{"formula": "orthorhombic BeB2C2", "sg": "No. 59", "case": "temperature: 300", "xc": "HSE06", "c-axis lattice thermal conductivity at 300 K from the Boltzmann transport equation with HSE06 [W/(m K)]": 182.52}